DFT results

[GFN1-xTB (tight binding)] Ga4As3Sb in R3m, rhombohedral, (0001) plane strained biaxially by -0.8%: V/N = 25.0 Å³/atom